Computed values

Rb2PdS2 (Immm), -0.5% uniaxial strain along [100]
functional: r2SCAN
mean atomic volume: 26.4 A^3/atom

monoclinic Cs3KAu2As2 (Pm)
functional: PBEsol+D3(BJ)
mean atomic volume: 31.2 A^3/atom